When PbCd$_2$SeS$_2$ (Cm) is calculated with r²SCAN, the theoretical density is 5.429 g/cm³, the mean nearest-neighbor separation is 2.597 Å, the a is 13.80 Å, the length of lattice vector b is 4.297 Å, the c is 6.337 Å and the angle between the a and c axes of the conventional cell is 110.5 degrees.

When RhPtAl$_2$ intermetallic (Pmmm) is calculated with r²SCAN, the theoretical density is 10.58 g/cm³, the mean nearest-neighbor separation is 2.616 Å, the a is 2.922 Å, the length of lattice vector b is 3.289 Å, the c is 5.746 Å and the Rh-site bond length averaged over the 12 nearest neighbours is 2.702 Å.

We ran r²SCAN on Ba2IrAuN (P4/mmm) and found that its theoretical density is 8.964 g/cm³, its mean nearest-neighbor separation is 2.598 Å, its a is 5.770 Å, its c is 3.771 Å and its Ir-site bond length averaged over the 2 nearest neighbours is 1.885 Å.

When CdTlAsSe (R3m) is calculated with r²SCAN, the theoretical density is 6.527 g/cm³, the mean nearest-neighbor separation is 2.666 Å, the a is 4.392 Å, the c is 21.50 Å and the Tl-site bond length averaged over the 4 nearest neighbours is 2.697 Å.

When the yttrium aluminum hafnium nitride Y$_3$AlHf$_2$N$_4$ (Cm) is calculated with r2SCAN+D3(BJ), the theoretical density is 7.655 g/cm³, the mean nearest-neighbor separation is 2.239 Å, the a is 16.86 Å, the length of lattice vector b is 3.240 Å, the c is 5.701 Å and the angle between the a and c axes of the conventional cell is 100.2 degrees.

We ran r²SCAN on Cd$_5$Se$_4$Te (I4/mmm) and found that its theoretical density is 6.940 g/cm³, its mean nearest-neighbor separation is 2.810 Å, its a is 4.081 Å, its c is 28.90 Å and its Cd-site bond length averaged over the 6 nearest neighbours is 2.887 Å.

When the calcium indium oxide Ca$_3$InO (Pm-3m) is calculated with GGA-PBEsol, the theoretical density is 3.720 g/cm³, the mean nearest-neighbor separation is 2.610 Å, the a is 4.821 Å and the Ca-site bond length averaged over the 2 nearest neighbours is 2.411 Å.

We ran GGA-PBEsol on the yttrium cadmium silicide YCdSi (P-62m) and found that its theoretical density is 6.133 g/cm³, its mean nearest-neighbor separation is 2.790 Å, its a is 7.195 Å, its c is 4.156 Å and its Cd-site bond length averaged over the 12 nearest neighbours is 3.074 Å.